Relaxed structures from a DFT study of these cases:
- an O vacancy with added 2 F near the interface of monoclinic HfO2(001) on amorphous SiO2
- an O vacancy near the interface of monoclinic HfO2(001) on amorphous SiO2

They can include metastable forms and reference structures, such as a clean host or a free molecule. Learned potentials proposed many of the starting structures, and made any amorphous part.

A periodic cell (F2Hf50O177Si39), relaxed in HSE06:
268
Lattice="11.4649 0 0 0.1224 11.5557 0 0 0 26.6217" pbc="T T T"
O 0.517 4.081 0.045
O 10.479 1.836 0.095
O 2.864 8.648 0.08
O 7.928 8.849 0.105
O 3.434 11.319 0.087
O 1.18 6.727 0.214
O 6.117 4.152 0.293
O 2.757 2.293 0.501
O 9.63 5.284 0.546
O 0.573 9.298 0.514
O 7.441 0.264 0.61
O 5.452 7.017 0.741
Hf 5.673 11.414 0.667
Hf 3.542 6.788 0.92
Hf 9.979 9.02 0.969
Hf 0.763 2.235 1.215
Hf 7.719 4.499 1.233
Hf 9.103 0.802 1.402
Hf 4.694 3.199 1.379
Hf 2.387 10.102 1.549
Hf 0.113 5.588 1.587
O 3.581 4.913 1.739
Hf 6.805 8.001 1.673
O 1.166 0.314 1.767
O 8.283 2.699 1.797
O 5.829 9.737 1.871
O 10.603 7.354 1.993
O 5.446 1.456 2.349
O 10.106 10.698 2.389
O 0.886 3.778 2.534
O 7.726 6.173 2.459
O 3.263 8.358 2.553
O 10.794 1.753 2.728
O 8.596 8.678 2.709
O 6.276 4.031 2.811
O 1.644 6.279 2.83
O 3.833 10.971 2.775
O 3.528 2.87 3.217
O 8.124 0.571 3.277
O 10.325 5.135 3.252
O 1.244 9.755 3.288
O 5.87 7.593 3.48
Hf 0.189 0.009 3.648
Hf 7.117 2.303 3.676
Hf 2.597 4.632 3.685
Hf 9.472 6.981 3.706
Hf 4.814 9.358 3.733
Hf 3.945 1.066 4.018
Hf 1.745 7.938 4.132
Hf 8.643 10.308 4.093
Hf 10.824 3.354 4.151
Hf 6.298 5.699 4.171
O 1.908 0.824 4.38
O 6.629 10.045 4.448
O 8.821 3.06 4.49
O 4.298 5.414 4.457
O 11.2 7.61 4.538
O 5.838 1.335 5.025
O 10.52 10.562 5.039
O 1.279 3.653 5.087
O 8.202 5.939 5.118
O 3.622 8.274 5.142
O 11.121 1.472 5.326
O 4.358 10.747 5.333
O 6.572 3.798 5.375
O 2.042 6.08 5.402
O 8.921 8.396 5.357
O 3.566 2.055 5.889
O 8.255 11.304 5.919
O 10.474 4.325 5.982
O 5.935 6.605 6.038
O 1.347 8.926 5.973
Hf 1.562 1.763 6.266
Hf 8.45 4.065 6.345
Hf 10.817 8.618 6.341
Hf 6.26 10.978 6.287
Hf 3.907 6.376 6.354
Hf 9.871 0.434 6.706
Hf 5.279 2.776 6.706
Hf 3.091 9.701 6.723
Hf 0.751 5.056 6.768
Hf 7.684 7.356 6.794
O 2.072 11.466 6.986
O 8.898 2.23 7.112
O 4.316 4.552 7.117
O 11.192 6.783 7.135
O 6.697 9.141 7.099
O 10.85 10.291 7.63
O 6.165 1.07 7.651
O 1.628 3.351 7.702
O 3.977 7.973 7.742
O 8.542 5.652 7.779
O 0.05 1.316 7.946
O 4.769 10.547 7.918
O 6.967 3.638 7.985
O 2.404 5.941 8.019
O 9.325 8.204 8.01
O 8.787 0.098 8.526
O 4.253 2.471 8.531
O 2.139 9.447 8.547
O 11.178 4.717 8.669
O 6.627 7.045 8.664
Hf 7.841 1.883 8.892
Hf 5.639 8.828 8.93
Hf 1.059 11.149 8.859
Hf 3.253 4.228 8.955
Hf 10.264 6.505 9.058
Hf 4.655 0.626 9.279
Hf 9.358 9.844 9.332
Hf 0.094 2.866 9.402
Hf 7.033 5.213 9.423
Hf 2.474 7.618 9.377
O 2.654 0.387 9.612
O 0.471 7.569 9.553
O 7.365 9.52 9.749
O 9.552 2.515 9.823
O 5 4.928 9.843
O 11.211 10.191 10.169
O 6.54 0.852 10.265
O 1.939 3.291 10.316
O 8.867 5.427 10.417
O 4.416 7.769 10.387
O 0.429 0.988 10.541
O 7.265 3.307 10.539
O 5.104 10.245 10.509
O 2.709 5.689 10.649
O 9.626 7.938 10.67
O 4.259 1.673 11.054
F 11.345 5.92 11.101
O 2.101 8.753 11.131
O 8.94 10.903 11.173
O 11.199 3.524 11.436
Hf 2.264 1.256 11.528
O 6.625 6.141 11.473
Hf 9.167 3.595 11.62
Hf 4.629 5.935 11.61
Hf 0.126 8.182 11.647
Hf 7.036 10.412 11.62
Hf 6.062 2.207 11.799
Hf 10.749 11.486 11.834
Hf 3.83 9.442 11.891
Hf 1.36 4.72 11.975
Hf 8.446 7.017 12.098
O 2.961 11.126 12.234
O 7.482 8.685 12.419
O 4.943 3.895 12.497
O 11.091 9.78 12.654
O 9.574 1.588 12.792
O 2.429 2.933 12.842
O 1.384 6.926 12.756
O 7.124 0.643 12.883
O 7.584 3.035 13.05
O 9.158 5.045 13.023
O 3.991 7.645 13.001
O 5.394 10.497 13.089
O 0.673 0.63 13.166
O 10.327 7.197 13.163
O 3.129 5.34 13.297
Si 3.886 3.16 13.523
O 4.71 1.631 13.564
Si 8.195 1.649 13.637
F 0.095 4.955 13.645
Si 2.702 6.873 13.662
Si 10.022 5.875 14.145
Si 4.981 0.089 14.202
O 1.619 9.802 14.309
Si 0.818 11.251 14.471
O 8.549 6.684 14.681
O 10.768 10.953 15.022
O 3.846 11.135 15.032
O 3.812 3.469 15.07
O 2.388 7.411 15.159
O 8.166 1.639 15.259
O 6.071 0.258 15.373
O 10.432 5.298 15.643
Si 1.668 8.8 15.594
O 1.443 0.385 15.759
O 9.016 9.075 15.755
Si 8.438 7.58 16.02
O 0.129 8.641 16.056
Si 10.421 9.78 16.086
Si 6.852 1.376 16.218
Si 2.883 11.163 16.308
O 5.976 2.739 16.409
Si 4.58 3.575 16.471
O 6.921 7.681 16.516
O 4.756 5.16 16.705
O 2.516 9.623 16.712
Si 10.409 5.757 17.201
O 9.263 6.899 17.25
O 10.376 10.444 17.539
O 3.427 0.367 17.55
O 3.554 3.002 17.569
O 0.384 6.386 17.567
O 7.188 0.773 17.676
O 4.679 7.68 17.679
Si 6.189 8.271 17.825
O 6.438 9.855 17.829
Si 4.328 6.112 17.942
O 2.792 5.954 18.334
Si 3.118 1.706 18.409
O 10.153 4.626 18.365
Si 7.083 11.067 18.691
O 1.552 1.717 18.772
Si 1.334 6.332 18.865
Si 10.135 10.643 19.109
O 5.237 5.572 19.16
O 6.74 7.719 19.256
O 8.53 10.726 19.35
O 10.787 0.422 19.562
O 1.367 7.748 19.611
O 4.042 1.698 19.714
O 5.989 11.332 19.845
Si 10.829 4.382 19.85
O 0.751 5.216 19.876
O 10.802 9.417 19.933
Si 0.472 1.474 19.957
Si 6.264 6.407 20.069
O 11.153 2.85 20.177
O 7.522 5.476 20.388
Si 0.777 8.933 20.503
O 1.884 10.126 20.479
Si 4.897 0.748 20.69
O 9.892 4.857 21.079
O 1.293 0.984 21.281
O 5.471 6.763 21.444
O 5.937 1.675 21.497
Si 2.291 11.205 21.63
O 3.896 11.507 21.58
Si 8.404 5.006 21.652
O 5.257 4.15 21.959
O 0.585 8.476 22.047
O 7.786 3.587 22.205
Si 6.286 2.971 22.376
Si 5.043 5.651 22.538
O 8.332 6.18 22.784
O 3.546 5.783 23.064
O 1.798 10.559 23.052
Si 0.777 9.317 23.413
O 5.996 5.802 23.835
O 6.037 2.449 23.896
O 10.812 9.833 23.933
Si 7.371 6.587 24.038
O 10.11 0.7 24.325
O 1.675 4.716 24.349
O 7.078 8.147 24.279
O 11.243 2.973 24.407
Si 3.2 5.172 24.534
O 8.294 10.369 24.468
O 3.506 1.415 24.579
O 1.318 8.37 24.6
O 10.658 5.47 24.765
Si 9.812 10.754 24.786
Si 4.779 2.419 24.887
O 4.104 3.873 24.904
Si 0.312 4.355 25.061
Si 11.079 1.605 25.2
Si 7.268 9.412 25.29
O 8.097 6.015 25.377
O 1.11 1.057 25.666
O 3.451 6.222 25.675
O 5.946 10.216 25.696
Si 9.659 6.196 25.798
Si 2.743 1.085 25.974
O 10.12 7.703 26.008
Si 1.367 8.206 26.198
O 5.181 1.827 26.36
O 9.967 10.753 26.401

A periodic cell (F2Hf50O177Si39), relaxed in HSE06:
268
Lattice="11.4649 0 0 0.1224 11.5557 0 0 0 26.6217" pbc="T T T"
O 10.494 1.831 0.109
O 0.524 4.08 0.056
O 2.874 8.646 0.092
O 7.94 8.837 0.11
O 3.449 11.321 0.093
O 1.18 6.731 0.215
O 6.153 4.153 0.308
O 2.776 2.295 0.517
O 9.634 5.294 0.534
O 0.586 9.302 0.524
O 7.452 0.257 0.627
Hf 5.684 11.408 0.688
O 5.459 7.014 0.76
Hf 3.549 6.788 0.947
Hf 9.995 9.014 0.979
Hf 0.78 2.232 1.226
Hf 7.751 4.488 1.252
Hf 9.121 0.789 1.412
Hf 4.724 3.199 1.393
Hf 0.128 5.587 1.592
Hf 2.405 10.101 1.557
Hf 6.824 7.989 1.682
O 1.185 0.31 1.776
O 8.308 2.686 1.812
O 3.607 4.906 1.75
O 5.857 9.729 1.886
O 10.621 7.349 2.005
O 5.47 1.452 2.363
O 10.129 10.689 2.404
O 0.909 3.776 2.543
O 7.749 6.165 2.474
O 3.286 8.358 2.564
O 10.817 1.747 2.739
O 8.617 8.669 2.724
O 6.302 4.022 2.825
O 1.673 6.278 2.824
O 3.864 10.969 2.773
O 3.556 2.866 3.231
O 8.148 0.559 3.29
O 10.341 5.125 3.253
O 1.268 9.749 3.299
O 5.893 7.585 3.492
Hf 0.212 0.004 3.66
Hf 7.146 2.293 3.688
Hf 2.62 4.626 3.693
Hf 9.496 6.973 3.72
Hf 4.84 9.352 3.74
Hf 3.973 1.06 4.026
Hf 1.767 7.932 4.141
Hf 8.671 10.297 4.106
Hf 10.854 3.346 4.161
Hf 6.325 5.692 4.183
O 1.937 0.815 4.387
O 8.851 3.05 4.501
O 4.324 5.409 4.464
O 6.656 10.031 4.459
O 11.226 7.591 4.554
O 5.867 1.323 5.035
O 1.307 3.643 5.095
O 8.231 5.927 5.133
O 10.548 10.552 5.052
O 3.648 8.264 5.15
O 11.15 1.461 5.333
O 4.384 10.737 5.336
O 6.603 3.786 5.381
O 2.065 6.071 5.404
O 8.953 8.383 5.381
O 3.598 2.043 5.9
O 8.282 11.291 5.929
O 10.504 4.317 5.995
O 1.375 8.912 5.982
O 5.965 6.596 6.051
Hf 1.592 1.751 6.272
Hf 6.288 10.962 6.294
Hf 8.482 4.05 6.355
Hf 3.933 6.373 6.356
Hf 10.849 8.593 6.366
Hf 9.903 0.409 6.715
Hf 5.318 2.76 6.708
Hf 3.12 9.691 6.729
Hf 0.777 5.053 6.785
Hf 7.716 7.341 6.813
O 2.101 11.453 6.994
O 8.934 2.211 7.118
O 4.357 4.543 7.115
O 6.727 9.125 7.109
O 11.22 6.772 7.167
O 10.883 10.267 7.646
O 6.2 1.055 7.657
O 1.663 3.34 7.707
O 8.577 5.637 7.795
O 4.009 7.966 7.751
O 0.083 1.297 7.948
O 4.798 10.534 7.918
O 7.008 3.625 7.986
O 2.443 5.935 8.014
O 9.352 8.179 8.055
O 8.82 0.068 8.532
O 4.298 2.463 8.537
O 2.158 9.43 8.55
O 11.222 4.707 8.695
O 6.666 7.032 8.685
Hf 7.878 1.856 8.892
Hf 3.318 4.227 8.938
Hf 5.675 8.813 8.937
Hf 1.083 11.131 8.869
Hf 10.276 6.485 9.12
Hf 4.682 0.612 9.28
Hf 0.138 2.845 9.396
Hf 7.101 5.193 9.431
Hf 2.504 7.613 9.385
Hf 9.383 9.816 9.367
O 2.683 0.374 9.614
O 0.502 7.53 9.589
O 9.604 2.466 9.824
O 7.387 9.528 9.754
O 5.063 4.923 9.855
O 11.244 10.166 10.191
O 6.567 0.832 10.268
O 2.003 3.276 10.302
O 8.926 5.33 10.412
O 4.455 7.757 10.398
O 0.464 0.967 10.546
O 7.3 3.273 10.523
O 5.117 10.242 10.505
O 2.771 5.676 10.616
O 9.657 7.891 10.771
O 4.292 1.647 11.062
O 2.132 8.748 11.134
F 11.382 5.887 11.163
O 8.964 10.913 11.178
O 11.271 3.498 11.426
Hf 2.297 1.235 11.533
O 6.693 6.135 11.53
Hf 9.218 3.572 11.59
Hf 4.696 5.94 11.612
Hf 7.041 10.466 11.605
Hf 0.145 8.165 11.663
Hf 6.094 2.21 11.797
Hf 10.773 11.472 11.849
Hf 1.472 4.675 11.888
Hf 3.86 9.439 11.897
O 2.97 11.111 12.247
Hf 8.379 7.06 12.362
O 7.467 8.756 12.424
O 4.983 3.886 12.486
O 1.434 6.902 12.736
O 11.083 9.756 12.673
O 9.601 1.573 12.81
O 2.471 2.93 12.83
O 7.144 0.667 12.889
O 7.619 3.053 13.031
O 4.034 7.654 13.009
O 9.358 4.914 13.083
O 5.401 10.525 13.087
O 0.686 0.622 13.178
O 3.199 5.343 13.26
O 10.428 7.133 13.302
Si 3.925 3.168 13.521
O 4.723 1.639 13.581
Si 8.219 1.673 13.643
Si 2.746 6.867 13.648
F 0.351 4.841 13.727
Si 10.395 5.683 14.021
Si 4.985 0.097 14.217
O 1.63 9.805 14.302
O 8.12 6.829 14.4
Si 0.817 11.245 14.484
O 10.768 10.944 15.034
O 3.843 3.52 15.057
O 2.397 7.401 15.141
O 3.857 11.134 15.053
O 8.165 1.67 15.267
O 6.082 0.27 15.379
O 10.414 5.315 15.586
Si 1.663 8.789 15.575
O 8.993 9.027 15.585
O 1.443 0.382 15.768
Si 8.231 7.6 15.796
O 0.118 8.616 16.003
Si 10.374 9.715 16.021
Si 6.853 1.393 16.227
Si 2.877 11.15 16.318
O 5.974 2.755 16.424
O 6.772 7.825 16.424
Si 4.579 3.594 16.478
O 2.496 9.61 16.707
O 4.75 5.173 16.755
O 9.015 6.82 17.016
Si 10.246 5.794 17.135
O 3.523 2.995 17.531
O 10.242 10.297 17.505
O 3.401 0.354 17.572
O 0.152 6.507 17.596
O 7.175 0.783 17.686
O 4.579 7.708 17.673
Si 6.092 8.305 17.793
Si 4.205 6.147 17.933
O 6.338 9.889 17.869
O 2.629 5.99 18.158
O 10.018 4.63 18.269
Si 3.077 1.716 18.39
O 1.506 1.74 18.725
Si 7.032 11.086 18.706
Si 1.204 6.342 18.804
Si 10.07 10.586 19.068
O 5.006 5.64 19.238
O 6.667 7.684 19.189
O 10.759 0.372 19.43
O 8.474 10.712 19.359
O 1.307 7.702 19.642
O 3.985 1.738 19.706
Si 10.721 4.354 19.74
O 0.665 5.153 19.754
Si 0.394 1.457 19.871
O 10.745 9.391 19.934
O 5.949 11.384 19.862
O 11.019 2.812 20.057
Si 6.154 6.42 20.054
O 7.397 5.448 20.334
Si 0.72 8.911 20.509
O 1.826 10.103 20.463
Si 4.827 0.783 20.688
O 9.804 4.859 20.971
O 1.192 0.973 21.213
O 5.847 1.706 21.52
O 5.458 6.811 21.472
Si 8.329 5.01 21.577
Si 2.211 11.214 21.592
O 3.812 11.532 21.55
O 5.227 4.189 21.987
O 0.542 8.471 22.06
O 7.748 3.591 22.163
Si 6.248 2.995 22.381
Si 5.03 5.694 22.563
O 8.29 6.192 22.705
O 1.733 10.585 23.027
O 3.537 5.818 23.1
Si 0.749 9.322 23.417
O 6.051 2.472 23.908
O 5.994 5.837 23.851
Si 7.385 6.608 24.001
O 10.782 9.816 23.954
O 10.129 0.696 24.338
O 7.107 8.168 24.261
O 11.241 2.976 24.42
O 1.698 4.684 24.366
O 8.284 10.402 24.495
O 3.525 1.429 24.593
Si 3.211 5.175 24.56
O 1.328 8.396 24.604
O 10.696 5.486 24.764
Si 9.808 10.761 24.806
Si 4.798 2.43 24.906
O 4.129 3.887 24.93
Si 0.326 4.352 25.071
Si 11.093 1.606 25.213
O 8.137 6.027 25.317
Si 7.274 9.414 25.3
O 1.127 1.068 25.677
O 3.448 6.224 25.704
O 5.947 10.203 25.719
Si 9.679 6.206 25.785
Si 2.762 1.092 25.985
O 10.141 7.711 26.014
Si 1.377 8.211 26.202
O 5.202 1.83 26.374
O 9.972 10.757 26.422

A periodic cell (F2Hf50O177Si39, charge -1, net moment 1 μB), relaxed in HSE06:
268
Lattice="11.4649 0 0 0.1224 11.5557 0 0 0 26.6217" pbc="T T T"
O 0.513 4.085 0.046
O 10.481 1.836 0.096
O 2.856 8.651 0.078
O 7.922 8.848 0.102
O 3.435 11.324 0.083
O 1.168 6.729 0.203
O 6.126 4.159 0.293
O 2.752 2.299 0.498
O 9.624 5.289 0.537
O 0.567 9.302 0.516
O 7.439 0.265 0.611
O 5.438 7.024 0.745
Hf 5.669 11.419 0.685
Hf 3.528 6.792 0.935
Hf 9.972 9.023 0.975
Hf 0.761 2.239 1.223
Hf 7.723 4.499 1.242
Hf 9.1 0.806 1.41
Hf 4.702 3.204 1.388
Hf 0.109 5.592 1.592
Hf 2.387 10.108 1.553
O 3.583 4.912 1.73
Hf 6.8 7.998 1.678
O 1.166 0.319 1.762
O 8.288 2.7 1.796
O 5.832 9.739 1.869
O 10.597 7.355 1.985
O 5.448 1.455 2.346
O 10.105 10.699 2.385
O 0.885 3.782 2.534
O 7.724 6.175 2.458
O 3.265 8.364 2.546
O 10.793 1.755 2.728
O 8.593 8.681 2.705
O 6.277 4.029 2.812
O 1.656 6.287 2.807
O 3.84 10.977 2.766
O 3.534 2.876 3.216
O 10.324 5.14 3.248
O 8.126 0.576 3.278
O 1.248 9.763 3.284
O 5.872 7.599 3.481
Hf 0.191 0.017 3.656
Hf 7.12 2.307 3.692
Hf 2.596 4.637 3.687
Hf 9.47 6.988 3.713
Hf 4.817 9.365 3.738
Hf 3.946 1.071 4.028
Hf 1.747 7.942 4.134
Hf 8.643 10.31 4.101
Hf 10.822 3.358 4.162
Hf 6.299 5.701 4.182
O 1.909 0.832 4.372
O 4.299 5.417 4.446
O 6.629 10.053 4.442
O 8.82 3.065 4.49
O 11.2 7.617 4.526
O 5.84 1.342 5.025
O 10.523 10.571 5.034
O 1.282 3.659 5.083
O 8.206 5.945 5.115
O 3.622 8.283 5.13
O 11.124 1.479 5.323
O 8.923 8.404 5.348
O 4.361 10.757 5.327
O 6.576 3.805 5.377
O 2.041 6.085 5.377
O 3.568 2.056 5.888
O 8.257 11.309 5.916
O 10.473 4.324 5.981
O 5.934 6.604 6.034
O 1.348 8.928 5.964
Hf 1.563 1.772 6.275
Hf 10.817 8.618 6.347
Hf 6.26 10.982 6.295
Hf 8.448 4.073 6.364
Hf 3.901 6.376 6.356
Hf 9.873 0.439 6.717
Hf 5.279 2.786 6.725
Hf 3.09 9.709 6.724
Hf 0.757 5.059 6.772
Hf 7.681 7.361 6.806
O 2.072 11.477 6.975
O 8.902 2.236 7.112
O 4.312 4.552 7.107
O 11.187 6.78 7.115
O 6.694 9.147 7.086
O 10.854 10.293 7.623
O 6.167 1.07 7.654
O 1.628 3.35 7.699
O 3.975 7.978 7.721
O 8.542 5.658 7.777
O 0.051 1.319 7.944
O 4.768 10.554 7.913
O 6.967 3.637 7.989
O 2.401 5.943 7.981
O 9.325 8.21 7.995
O 8.789 0.099 8.522
O 4.255 2.477 8.539
O 2.138 9.471 8.527
O 11.186 4.72 8.658
O 6.629 7.06 8.656
Hf 7.842 1.89 8.902
Hf 5.627 8.835 8.938
Hf 1.064 11.156 8.862
Hf 3.254 4.24 8.98
Hf 10.273 6.508 9.065
Hf 4.667 0.63 9.293
Hf 9.357 9.839 9.333
Hf 0.102 2.874 9.413
Hf 2.47 7.622 9.367
Hf 7.016 5.232 9.461
O 0.447 7.615 9.514
O 2.667 0.386 9.612
O 7.364 9.523 9.738
O 9.56 2.504 9.825
O 4.989 4.951 9.802
O 11.208 10.2 10.162
O 6.559 0.857 10.267
O 1.95 3.274 10.312
O 8.894 5.412 10.411
O 4.396 7.829 10.36
O 0.442 0.986 10.542
O 7.268 3.304 10.544
O 5.121 10.273 10.51
O 2.61 5.835 10.575
O 9.605 7.935 10.654
O 4.28 1.673 11.069
F 11.366 5.947 11.079
O 2.084 8.776 11.112
O 8.945 10.895 11.171
O 11.213 3.534 11.426
O 6.639 6.084 11.441
Hf 2.279 1.243 11.535
Hf 9.193 3.606 11.614
Hf 4.535 5.849 11.622
Hf 0.119 8.179 11.635
Hf 7.038 10.402 11.618
Hf 6.085 2.208 11.819
Hf 10.756 11.48 11.829
Hf 3.832 9.413 11.867
Hf 1.448 4.73 11.951
Hf 8.419 6.99 12.08
O 2.984 11.116 12.243
O 7.474 8.67 12.405
O 5.001 3.848 12.609
O 11.097 9.782 12.658
O 9.603 1.556 12.811
O 1.365 6.993 12.791
O 7.138 0.629 12.893
O 2.455 2.889 12.86
O 9.158 5.043 13.024
O 3.972 7.667 13.018
O 7.626 3.018 13.053
O 10.309 7.207 13.143
O 5.412 10.455 13.096
O 0.686 0.624 13.162
O 3.091 5.37 13.322
Si 3.907 3.078 13.549
O 4.712 1.562 13.598
Si 8.22 1.629 13.639
F 0.091 4.991 13.635
Si 2.685 6.907 13.681
Si 10.055 5.875 14.119
Si 4.994 0.026 14.218
O 1.616 9.803 14.333
Si 0.829 11.255 14.469
O 8.562 6.68 14.682
O 10.782 10.969 15.04
O 3.784 3.421 15.09
O 3.881 11.046 15.072
O 2.385 7.419 15.197
O 8.171 1.622 15.266
O 6.089 0.215 15.388
O 10.443 5.31 15.641
Si 1.651 8.8 15.614
O 1.478 0.402 15.741
O 9.005 9.088 15.754
Si 8.445 7.582 16.006
O 0.107 8.638 16.062
Si 10.413 9.787 16.083
Si 6.855 1.352 16.215
Si 2.886 11.147 16.315
O 5.97 2.711 16.41
Si 4.575 3.552 16.47
O 6.926 7.68 16.511
O 4.754 5.141 16.696
O 2.469 9.63 16.754
Si 10.411 5.77 17.19
O 9.266 6.913 17.25
O 10.363 10.449 17.541
O 3.432 0.363 17.554
O 3.564 3.002 17.596
O 0.382 6.398 17.577
O 7.191 0.764 17.686
O 4.681 7.666 17.671
Si 6.19 8.261 17.817
O 6.431 9.846 17.842
Si 4.327 6.098 17.928
O 2.793 5.947 18.334
Si 3.118 1.698 18.413
O 10.153 4.637 18.36
Si 7.081 11.059 18.696
O 1.549 1.708 18.771
Si 1.337 6.332 18.866
O 5.233 5.558 19.149
Si 10.131 10.639 19.11
O 6.738 7.705 19.251
O 8.526 10.717 19.363
O 10.781 0.418 19.572
O 1.381 7.745 19.622
O 4.031 1.686 19.728
Si 10.826 4.386 19.841
O 0.75 5.218 19.879
O 10.807 9.413 19.928
O 5.989 11.328 19.856
Si 0.469 1.472 19.955
Si 6.256 6.394 20.059
O 11.15 2.852 20.166
O 7.513 5.463 20.383
Si 0.781 8.933 20.503
O 1.885 10.13 20.481
Si 4.895 0.743 20.698
O 9.886 4.854 21.073
O 1.292 0.988 21.281
O 5.461 6.755 21.432
O 5.935 1.676 21.502
Si 8.4 5.007 21.647
Si 2.288 11.209 21.634
O 3.895 11.503 21.593
O 5.25 4.148 21.964
O 0.585 8.48 22.048
O 7.782 3.591 22.209
Si 6.283 2.972 22.382
Si 5.037 5.652 22.537
O 8.327 6.192 22.767
O 3.543 5.788 23.068
O 1.79 10.565 23.054
Si 0.768 9.323 23.414
O 5.998 5.811 23.826
O 6.037 2.45 23.901
O 10.799 9.84 23.92
Si 7.371 6.6 24.029
O 10.106 0.705 24.325
O 7.071 8.159 24.271
O 11.239 2.977 24.41
O 1.676 4.711 24.351
Si 3.198 5.178 24.541
O 8.287 10.376 24.466
O 3.506 1.425 24.58
O 1.309 8.379 24.6
O 10.661 5.476 24.761
Si 9.805 10.759 24.785
Si 4.779 2.426 24.895
O 4.11 3.883 24.899
Si 0.31 4.358 25.064
Si 11.079 1.606 25.203
Si 7.26 9.42 25.294
O 8.102 6.025 25.359
O 1.11 1.054 25.654
O 3.444 6.23 25.679
O 5.941 10.225 25.698
Si 9.659 6.205 25.794
Si 2.74 1.089 25.975
O 10.118 7.712 25.999
Si 1.358 8.212 26.2
O 5.182 1.836 26.364
O 9.964 10.753 26.397
